First-principles data

With DFT-r2SCAN, we obtain for Pt4Si (I4/m) a formation energy of -0.23 eV/atom.
With PET-OMAD-S (machine-learned potential), we obtain for CsInS2 (R-3m) a formation energy of -0.91 eV/atom.
With DFT-HSE06, we obtain for Ti2CoAl8 (P4/mmm) (remark: doubtful: it includes the strain energy of another functional's geometry) a formation energy of -0.40 eV/atom.
Calculations on TiV3C4 (Pm-3m) with RPA@r2SCAN yield a formation energy of -0.58 eV/atom.
Calculations on Na2BiInS4 (P2/m) with DFT-r2SCAN yield a formation energy of -0.99 eV/atom.
Calculations on La3RhAl3Sn2 (P-62m) with DFT-PBEsol yield a formation energy of -0.73 eV/atom.
With SevenNet-l3i5 (machine-learned potential), we obtain for Mg3O2Se (Cc) a formation energy of -2.01 eV/atom.
Calculations on Al4As3Sb (R3m) with DFT-PBEsol yield a formation energy of -0.33 eV/atom.
Calculations on YMoN3 (Ama2) with BLYP (remark: doubtful: it includes the strain energy of another functional's geometry) yield a formation energy of -1.17 eV/atom.
With MACE-MPA-0+D3(BJ) (machine-learned potential), we obtain for SrCdOTe (Cmc2_1) a formation energy of -1.59 eV/atom.
With PET-MAD-S 1.6+D3(BJ) (machine-learned potential), we obtain for KMg4Bi3 (P4/mmm) a formation energy of -0.48 eV/atom.
Calculations on Pb2SnSTe2 (P3m1) with DFT-r2SCAN yield a formation energy of -0.46 eV/atom.
Calculations on InGaS3 (Cmc2_1) with MACE-MPA-0+D3(BJ) (machine-learned potential) yield a formation energy of -0.74 eV/atom.
Calculations on Li3F2Cl (P-3m1) with DFT-PBEsol yield a formation energy of -2.50 eV/atom.
Calculations on MgPbP2 (I-42d) with DFT (LDA) yield a formation energy of -0.11 eV/atom.
Calculations on MoTa2W3 (P-3m1) with DFT-PBEsol yield a formation energy of -0.12 eV/atom.
Calculations on MnFeCoSn (Pmmm) with optB88-vdW (remark: doubtful: it includes the strain energy of another functional's geometry) yield a formation energy of 0.11 eV/atom.
With DFT-PBEsol, we obtain for Zr6FeIn2 (P-62m) a formation energy of -0.28 eV/atom.
Calculations on Hf3Zr5S4 (Cm) with r2SCAN+SOC (remark: doubtful: it includes the strain energy of another functional's geometry) yield a formation energy of -1.22 eV/atom.
Calculations on SrCd2TeO6 (R-3) with DFT-HSE06 yield a formation energy of -1.52 eV/atom.
Calculations on AgCuCdGeSeS3 (P1) with r2SCAN+rVV10 yield a formation energy of -0.48 eV/atom.
Calculations on In5PAs2Sb2 (Imm2) with DFT-r2SCAN yield a formation energy of -0.31 eV/atom.
With DFT-r2SCAN, we obtain for La2Co2NiPtAs4 (C222) (remark: doubtful) a formation energy of -0.85 eV/atom.
With DFT-PBEsol, we obtain for RuCu2Al (Pmmm) a formation energy of -0.21 eV/atom.